Calculations on an O atom (bonded to 1 In and 3 Zn at 1.93 to 2.11 Å) in amorphous multicomponent oxide with In, Ga and Zn cations in a mole ratio of 1:1:2 (melt-quench model no. 2, without defects) with r2SCAN with semicore states (remark: such values missed their lab check; a learned potential made the glass) yield a ¹⁷O NMR quadrupolar coupling parameter C_Q of 2.33 MHz.

Calculations on an O atom (bonded to 1 In, 1 Ga and 1 Zn at 1.83 to 2.08 Å) in amorphous InGaZnO4 of low density (4.75 g/cm³) (defect-free, quenched sample 1) with LAK on r2SCAN geometries (remark: such values missed their lab check; a learned potential made the glass) yield a ¹⁷O NMR quadrupolar coupling parameter C_Q of 4.11 MHz.

With HSE06 on r2SCAN geometries, we obtain for an O atom (bonded to 3 In; 3.20 Å from the defect) at interstitial H (charge -1; as a hydroxyl; nearest metals Zn at 2.5 Å, Zn at 2.6 Å, In at 2.6 Å, In at 2.6 Å and In at 2.8 Å) in amorphous In-Zn-O with In:Zn = 2:1 (remark: such values missed their lab check; a learned potential made the glass; it may ionize in a larger cell; metals trap two of the electrons, and in HSE06 such forms are almost never as stable as charge +1; includes a lasting rearrangement of the glass) a ¹⁷O NMR quadrupolar coupling parameter C_Q of 4.80 MHz.

Calculations on an O atom (bonded to 2 Ga and 1 Zn; 3.44 Å from the defect) at an O vacancy holding one H (charge -1; as H on metal; the missing O was bonded to 1 In and 2 Zn; nearest metals Zn at 1.8 Å, In at 2.1 Å, Zn at 2.8 Å, Zn at 2.8 Å and Zn at 3.0 Å) in amorphous multicomponent oxide with In, Ga and Zn cations in a mole ratio of 1:3:6 with LAK on r2SCAN geometries (remark: such values missed their lab check; a learned potential made the glass; it may ionize in a larger cell; metals trap two of the electrons, and in HSE06 such forms are almost never as stable as charge +1) yield a ¹⁷O NMR quadrupolar coupling parameter C_Q of 4.71 MHz.

With r²SCAN, we obtain for an O atom (bonded to 2 Ga and 2 Zn at 1.87 to 2.15 Å) in amorphous multicomponent oxide with In, Ga and Zn cations in a mole ratio of 1:2:1 (melt-quench model no. 4, without defects) (remark: such values missed their lab check; a learned potential made the glass) a ¹⁷O NMR quadrupolar coupling parameter C_Q of -3.80 MHz and an asymmetry parameter η of the electric field gradient tensor of 0.86.

Calculations on an O atom (bonded to 3 In; 3.26 Å from the defect) at interstitial H (charge +1; as a hydroxyl; nearest metals Ga at 2.4 Å, In at 2.7 Å, Ga at 2.8 Å, Ga at 3.0 Å and In at 3.2 Å) in amorphous In-Ga-O with In:Ga = 2:1 with r²SCAN (remark: such values missed their lab check; a learned potential made the glass) yield a ¹⁷O NMR quadrupolar coupling parameter C_Q of 4.45 MHz and an asymmetry parameter η of the electric field gradient tensor of 0.52.

With LAK on r2SCAN geometries, we obtain for an O atom (bonded to 3 In; 2.68 Å from the defect) at interstitial H (charge -1; as H on metal; nearest metals Zn at 1.6 Å, In at 2.1 Å, Ga at 2.7 Å, In at 2.8 Å and In at 3.3 Å) in amorphous multicomponent oxide with In, Ga and Zn cations in a mole ratio of 2:2:1 (remark: such values missed their lab check; a learned potential made the glass; usually not the lowest form at this charge; includes a lasting rearrangement of the glass) a ¹⁷O NMR quadrupolar coupling parameter C_Q of 5.33 MHz.

Calculations on an O atom (of a hydroxyl; neighbours In at 2.17 Å (which has 5 O), In at 2.29 Å (6 O), In at 2.37 Å (6 O); H at 0.986 Å; 0.99 Å from the defect) at interstitial H (charge +1; as a hydroxyl; nearest metals In at 2.5 Å, Ga at 2.7 Å, In at 2.7 Å, In at 2.8 Å and In at 3.1 Å) in amorphous multicomponent oxide with In, Ga and Zn cations in a mole ratio of 2:1:1 with r²SCAN (remark: such values missed their lab check; a learned potential made the glass; the sign means little, as η is near 1) yield a ¹⁷O NMR quadrupolar coupling parameter C_Q of -5.14 MHz and an asymmetry parameter η of the electric field gradient tensor of 0.93.

With LAK on r2SCAN geometries, we obtain for an O atom (bonded to 4 Zn at 1.92 to 2.03 Å) in amorphous Ga-Zn oxide (Ga:Zn = 1:5) (defect-free, quenched sample 1) (remark: such values missed their lab check; a learned potential made the glass) a ¹⁷O NMR quadrupolar coupling parameter C_Q of 1.40 MHz.

Calculations on an O atom (bonded to 4 Zn; 2.76 Å from the defect) at an O vacancy holding two H (charge +2; as one H on metal and a hydroxyl; the missing O was bonded to 1 In and 3 Zn; nearest metals Zn at 1.8 Å, In at 2.0 Å, Zn at 2.4 Å, Zn at 2.4 Å and In at 3.6 Å) in amorphous multicomponent oxide with In, Ga and Zn cations in a mole ratio of 5:1:6 with LAK on r2SCAN geometries (remark: such values missed their lab check; a learned potential made the glass; includes a lasting rearrangement of the glass) yield a ¹⁷O NMR quadrupolar coupling parameter C_Q of 2.16 MHz.

Calculations on an O atom (bonded to 1 In and 3 Zn; 3.95 Å from the defect) at an O vacancy (charge 0; the missing O was bonded to 1 In, 1 Ga and 2 Zn; nearest metals Ga at 1.8 Å, Zn at 1.9 Å, Zn at 2.4 Å, In at 2.5 Å and In at 3.4 Å) in amorphous In-Ga-Zn oxide (In:Ga:Zn = 3:1:2) with r²SCAN (remark: such values missed their lab check; a learned potential made the glass) yield a ¹⁷O NMR quadrupolar coupling parameter C_Q of 2.28 MHz and an asymmetry parameter η of the electric field gradient tensor of 0.77.

Calculations on an O atom (bonded to 3 In; 2.76 Å from the defect) at interstitial H (charge -1; as H on metal; nearest metals In at 1.9 Å, In at 2.0 Å, In at 2.9 Å, In at 3.1 Å and In at 3.1 Å) in In2O3 (amorphous) with HSE06 on r2SCAN geometries (remark: such values missed their lab check; a learned potential made the glass; usually not the lowest form at this charge) yield a ¹⁷O NMR quadrupolar coupling parameter C_Q of 5.50 MHz.

With HSE06 on r2SCAN geometries, we obtain for an O atom (bonded to 3 Ga; 3.95 Å from the defect) at interstitial H (charge +1; as a hydroxyl; nearest metals Ga at 2.5 Å, Ga at 2.6 Å, Ga at 2.6 Å, Ga at 3.2 Å and Ga at 3.3 Å) in amorphous Ga2O3 (remark: such values missed their lab check; a learned potential made the glass) a ¹⁷O NMR quadrupolar coupling parameter C_Q of 5.11 MHz.